Computed values

r2SCAN+rVV10 run on rock salt ZnO with Hf on 2.08% of the cation sites and compensating vacancies on 2.08% of the cation sites, stress-free, one quasi-random Zn46HfO48 cell (remark: this method missed its lab check) finished: relative energy with respect to the wurtzite phase = 111.3 meV per formula unit
HSE06 on r2SCAN geometries run on amorphous In-Ga-Zn oxide (In:Ga:Zn = 3:2:1), In atom (bonded to 6 O; 3.66 Å from the defect) at interstitial H (charge +1; as a hydroxyl; nearest metals Ga at 2.4 Å, In at 2.6 Å, Ga at 2.7 Å, Ga at 2.7 Å and In at 3.2 Å) (remark: such values missed their lab check, which had only other elements; a learned potential made the glass) finished: indium-115 quadrupolar coupling C_Q = -175 MHz
rev-vdW-DF2 run on formation of CH3CHOH* and H* from CH3CH2OH* on the Rh(111) slab with EtCp preadsorbed at a surface density of 1.9 nm⁻², 1.57 nm² cell finished: carbon-hydrogen distance in the activated complex (bond being broken) = 1.53 Å, TS imaginary mode frequency with a frozen slab (absolute value) = 850 cm^-1, Bader charge on the adsorbate in the transition state (net) = -0.04 e, ZPE(TS) − ZPE(reactant state) = -0.18 eV
DD-PBE0 on HSE06 geometries run on w-aluminum nitride, C incorporated on the N sublattice adjacent to Ca incorporated on the Al sublattice (CN–CaAl), charge -1, spin 1/2, about C3v symmetry, nucleus: C with 3 Al at 1.92 Å and 1 Ca at 2.25 Å, part of the defect and with the most spin finished: A_iso(¹³C) = 40.4 MHz, dipolar ¹³C hyperfine coupling constant T (A∥ = a_iso + 2T) = 62.9 MHz, spin-up minus spin-down electron count in the atom's Voronoi cell = 0.709 electrons
r2SCAN meta-GGA run on P-for-Cu substitution at the metastable form of the commensurate interface of Al-terminated θ-phase CuAl2(001) with Ta-terminated WC-structured TaN(0001), most stable site, one solute atom per 1.08 nm², matched at 3:15 surface cells, rotated by 15°, TaN strained by 0.1% and -3.7% (remark: an idealized interface, with no sites tried inside the TaN; the clean interface may be only metastable) finished: distance from the P solute to the nearest Cu atom = 2.26 Å, distance from the P solute to the nearest Ta atom = 2.55 Å, distance from the P solute to the nearest Al atom = 2.67 Å, Voronoi polyhedral volume of the P solute atom = 15.3 Å³
HSE06 hybrid DFT run on diamond cubic silicon, substitutional N impurity adjacent to the Ni interstitial (N_Si–Ni_i), net spin 1 μB at charge 0 and 0 μB at charge -1 finished: acceptor ionization energy (0/-) = 0.49 eV, charge-state transition level (0/-) under the CBM = 0.65 eV
DD-r2SCAN run on monoclinic hafnium oxide (space group P21/c, No. 14), Ca incorporated on the Hf sublattice adjacent to the F interstitial (Ca_Hf–F_i), net spin 0 μB at charge -1 and 1 μB at charge -2 (remark: the same atoms are lower as another defect; a lower electronic state was found; it has rearranged away from the named sites; one charge is never the lowest (negative U); from an extrapolated curve; such barriers missed their lab check, and real ones can be far lower) finished: classical e⁻ capture barrier (CCD curve crossing, q_initial = -1) = 0.04 eV, nonradiative electron capture barrier in the Marcus approximation, charge state -1 before capture = 0.00 eV
r2SCAN meta-GGA run on c-boron nitride, S incorporated on the N sublattice adjacent to S incorporated on the N sublattice (SN–SN), in its lowest form at each charge (remark: the pair may not be bound; not checked against measurements) finished: charge-state transition level (2+/0) referenced to the VBM = 4.57 eV, pressure coefficient of the energy separation from the VBM up to the (+2/0) level = 8 meV/GPa, d[EC − ε(+2/0)]/dP = -5 meV/GPa
transition-state theory on rev-vdW-DF2//r2SCAN+rVV10 run on β-Si3N4(0001) with 6.0 NH2 and 6.0 NH per nm², reaction Al-N-H* + AlCl3 → Al-N-AlCl2* + HCl (next cycle's ligand exchange; following N-H* + AlMe3 → N-AlMe2* + CH4 and then N-AlMe2* + NH3 → N-AlMe(NH2)* + CH4 and then N-AlMe(NH2)* + NH3 → N-Al(NH2)2* + CH4; the grafted Al is bonded to one N and two NH2 of the surface), 1.50 nm² cell (remark: r2SCAN+rVV10 missed its lab check on barriers; the products lie above the transition state) finished: log10 of the first-order rate constant in s⁻¹ for barrier crossing from the adsorbed state at 100 °C = 2.6, log10 of the first-order rate constant in s⁻¹ for barrier crossing from the adsorbed state at 200 °C = 4.6, log10 of the first-order rate constant in s⁻¹ for barrier crossing from the adsorbed state at 300 °C = 6.0, log10 of the first-order rate constant in s⁻¹ for barrier crossing from the adsorbed state at 400 °C = 6.9
DFT (PBEsol) run on anatase-type TiO2 doped with 1 Ti-site Sc and 1 O-site Cl per 16 formula units, lowest arrangement found, stress-free, space group Pm, the ideal anatase cell's axes a ≤ b (remark: not checked against measurements; the cell is polar, so this may be a frozen ferroelectric's response; includes local shifts around the defects) finished: ionic polarization calculated from formal charges = 5.3 μC cm⁻²
HSE06 hybrid DFT run on V_O near the interfaces of a HfO2/SiO2 bilayer on Si(001), 0.9 Å into the amorphous HfO2 from interface 3, the second interface of SiO2 with HfO2, at a site bonded to 2 Hf + 1 Si (remark: one site in one model; one charge is only metastable; includes a wider rearrangement of the stack; its rebonding leaves an atom further out short of a bond; not converged with the cell's size; a lower structure may be missing; this method missed its lab check) finished: +2/+1 CTL with respect to the VBM of Si = 1.86 eV, CTL (+2/+1) depth below the Si CBM = -0.73 eV, (+2/+1) charge transition level above the VBM of amorphous HfO2 = 5.08 eV, depth of the (+2/+1) defect level below the conduction band edge of amorphous HfO2 = 0.48 eV, (+2/+1) charge transition level above the VBM of amorphous SiO2 = 5.72 eV, depth of the (+2/+1) defect level below the conduction band edge of amorphous SiO2 = 1.76 eV
DFT (PBEsol) run on Zr at the fcc Cu Σ7 (321)[-111] symmetric tilt GB, one solute atom per 0.96 nm² (remark: the same calculation in r2SCAN missed its lab check) finished: E_seg,min (from a bulk Cu substitutional site, negative if bound) = -1.25 eV
PBEsol ΔSCF on r2SCAN+rVV10 geometries run on hydroxylated α-Al2O3(0001), with 5.1 terminal OH and 5.1 bridging OH per nm², surface O atom (bonded to 3 Al; accepting an H bond from N; 2.4 Å below the adsorbate-free surface's top heavy atom) beside reacted NH3 (turned into NH4 (with H from the slab, with no bond to the surface)), coverage 0.73 per nm² (remark: other products may be lower) finished: O 1s core-level binding energy (CLBE, from the surface's pre-adsorption vacuum level, aligned to one measured peak) = 536.08 eV, O 1s binding energy shift relative to the substrate peak = -0.43 eV
DD-PBE0 on r2SCAN geometries run on an extra Ir atom in organosilicate glass (SiCOH) with CH2 as a quarter of its bridges, charge -1, Fermi level at mid-gap, mean over cells' lowest sites (remark: not checked against measurements; the glass is a bond-switching model) finished: formation energy with μ_Ir set to the energy of an isolated Ir atom = -1.34 eV
rev-vdW-DF2//r2SCAN+rVV10 run on bare bixbyite Y2O3(111), etch step *OH + *OH → *O + H2O(g) (H2O forming from OH and a neighbouring OH; once the site has reacted with 2 HBr), 1.94 nm² cell (remark: not checked against measurements; a better way to the gas may need less) finished: energy required to desorb the volatile reaction product = 1.29 eV
rev-vdW-DF2 run on single Zr adatom on clean TaC(100) (remark: the same calculation in r2SCAN+rVV10 missed its lab check on barriers) finished: minimum activation energy for surface diffusion by hopping = 0.112 eV
HSE06 on r2SCAN geometries run on amorphous 1:4:1 indium-gallium-zinc oxide, O atom (bonded to 1 In and 2 Ga at 1.78 to 2.15 Å), defect-free, quenched sample 4 (remark: such values missed their lab check; a learned potential made the glass) finished: ¹⁷O quadrupolar coupling constant C_Q = 5.40 MHz
r2SCAN+rVV10 with HSE06 band edges run on rhombohedral indium monoselenide, Au interstitial (Au_i) (remark: a lower state may be missing) finished: maximum stable charge state, q_max = 1 e, lowest thermodynamically stable charge state = -1 e
r2SCAN meta-GGA run on pentatitanium trisilicide (space group P63/mcm, No. 193), Ga diffusion by exchange with a vacancy, on Ti's site, paired with a vacancy of Ti (remark: not checked against measurements; an upper bound; activation energies built on it missed their lab check) finished: migration barrier Em (∥ [001]) = 2.48 eV, upper bound on the migration barrier for three-dimensional diffusion = 2.87 eV, maximum saddle-point energy of the dopant-moving jumps, with the lowest dopant–vacancy pair as zero = 0.78 eV
r2SCAN meta-GGA run on amorphous Ga-Zn oxide (Ga:Zn = 2:1), O atom (bonded to 3 Ga; 3.18 Å from the defect) at an O vacancy (charge 0; the missing O was bonded to 2 Ga and 1 Zn; nearest metals Ga at 1.5 Å, Ga at 1.5 Å, Zn at 2.3 Å, Ga at 2.9 Å and Ga at 3.3 Å) (remark: not checked against measurements; a learned potential made the glass; with the core hole its sign may differ) finished: initial-state contribution to the O 1s binding energy shift from the average over O atoms in the defect-free film = 0.58 eV, initial-state contribution to the O 1s binding energy shift, referenced to the same atom with no defect present = 0.04 eV
ωB97M-V/SMD//B3LYP-D4 run on reaction of F⁻ with SiF3-C6H5 in water that breaks the Si-C bond (cluster model of an as-made or post-plasma low-k film), 3 further explicit waters, etchant at 1 mol/L, associative path (remark: this method missed its lab check) finished: ΔG(INT1, adduct) at 25 °C relative to separated reactants = -20.2 kJ mol⁻¹, G_rel(TS2) at 25 °C (Si–O bond making, isolated reactants = 0) = 0.9 kJ mol⁻¹, Gibbs free energy of the second intermediate (adduct) relative to the separated reactants at 25 °C = -4.6 kJ mol⁻¹, Gibbs free energy of TS3 relative to separated reactants, Si-C cleavage with H transfer, at 25 °C = 97.3 kJ mol⁻¹, G_rel of the product complex (25 °C, reference: infinitely separated reactants) = -118.7 kJ mol⁻¹
binary-encounter-Bethe (BEB) theory on Hartree-Fock orbitals with an ωB97M-V threshold run on gaseous VOCl2, name: dichlorooxovanadium (remark: not checked against measurements; its ionization threshold is unsure; Hartree-Fock's electronic state differs from DFT's, so it's rougher) finished: σ_ion (total, electron impact, 12 eV) = 0.0788 Å²
r2SCAN on r2SCAN+rVV10 geometries run on TiN(100) (clean surface), O atom (bonded to S, and to Ti of the surface) of intact adsorbed SOCl2, coverage 0.86 per nm² (remark: partly dissociated, with a bond stretched by over 18%; at best metastable, as a reacted form is lower) finished: Q_Bader of O (ground state) = -1.22 e, q_Bader(O) with the core hole (hole charge included) = -0.78 e, increase in the adsorbate's Bader electron population with the core hole (an overestimate of the charge transfer) = 0.72
rev-vdW-DF2 run on adlayer of cod on Al/Cu-terminated θ-CuAl2(101), 1.88 nm² cell, cod: 1,5-cyclooctadiene (remark: a forced packing, past saturation) finished: electron work function at a surface coverage of 4.3 nm⁻² = 4.36 eV, mean Bader charge per adsorbate at 4.3 per nm² = -1.23 e